Computed values

| Crystal | Space group | System | Theory | Remark | Result |
|---|---|---|---|---|---|
| amorphous indium gallium zinc oxide with an atomic ratio of In:Ga:Zn = 3:1:1 | - | In atom (bonded to 6 O; 3.93 Å from the defect) at an O vacancy holding one H (charge -1; as H on metal; the missing O was bonded to 2 In and 2 Zn; nearest metals Zn at 1.9 Å, In at 2.2 Å, In at 2.3 Å, Zn at 2.3 Å and Zn at 3.0 Å) | LAK on r2SCAN geometries | such values missed their lab check, which had only other elements; a learned potential made the glass; it may ionize in a larger cell; metals trap two of the electrons, and in HSE06 such forms are almost never as stable as charge +1; the sign means little, as η is near 1 | ¹¹⁵In C_Q 138 MHz |
| amorphous indium gallium zinc oxide with an atomic ratio of In:Ga:Zn = 1:4:1 | - | O atom (bonded to 2 In and 1 Ga at 1.83 to 2.15 Å), undefected host, quenched structure no. 8 | LAK on r2SCAN geometries | such values missed their lab check; a learned potential made the glass | ¹⁷O QCC (C_Q) 4.50 MHz |
| aqueous reaction Si(NH2)3(OSi(OH)3) + H3PO4 → Si(OH)(NH2)3 + Si(OH)3(OP(O)(OH)2) | - | in pure water, 1 M undissociated molecules, continuum solvation only | PBE0-D3(BJ)/SMD//B3LYP-D4 | checked against only a few measurements | free energy of reaction ΔGr (T = 25 °C) 16.6 kJ/mol |
| gallium zinc oxide (amorphous, 1 Ga per 5 Zn) | - | Zn atom (bonded to 4 O at 1.89 to 2.04 Å), undefected host, quenched structure no. 3 | LAK on r2SCAN geometries | such values missed their lab check; a learned potential made the glass | ⁶⁷Zn NMR quadrupolar coupling parameter C_Q -20.8 MHz |
| 4H-SiC | - | Be_{C} center, 4H polytype, charge +3, spin 1/2, on the quasi-cubic site of C, about C1 symmetry, nucleus: C with 4 Si at 1.85 to 1.89 Å, 1.85 Å from the atom with the most spin | PBEsol on HSE06 geometries | - | isotropic HFCC for ¹³C 15.4 MHz; dipolar part of the ¹³C hyperfine interaction, (A∥ − A_iso)/2 3.71 MHz; Voronoi spin population of the atom 0.040 electrons |
| wurtzite GaN | P63mc | O on N's site next to a vacancy of Ga, net spin 1 μB at charge -1 and 0 μB at charge -2 | DD-r2SCAN + one-dimensional multiphonon theory with HSE06 coupling | from an extrapolated curve; other routes probably dominate; such values missed their lab check badly, and real capture can be far faster | direct multiphonon hole capture cross-section at 300 K, charge state -2 1.3e-21 cm² |
| NbI₅ adsorbed on Si-terminated NbSi₂(101̄2) precovered with 5.2 I per nm² | - | A = 1.53 nm² | r2SCAN+rVV10//rev-vdW-DF2 | the same calculation in rev-vdW-DF2 missed its lab check on clean surfaces; it may split as it lands | Ead (negative = bound) -1.24 eV |
| CuInP₂S₆-type monolayer of CuBiP₂Se₆ | - | P up, relaxed from a polar starting geometry | HSE06 on r2SCAN+rVV10 geometries | not checked against measurements; another form is lower than the polar one | calculated band gap 2.2 eV |